| Compound | Symmetry | Case | Functional | E_surf [J/m^2] |
|---|---|---|---|---|
| Ni₆Ge₂Si | P6̄2m, #189 | (101̄0) surface, 22.2 Å film | GGA-PBEsol | 1.98 |